Simulation summary

## AgMoF6 (space group P-1)
r2SCAN+U results
formation energy per atom: -2.3 eV per atom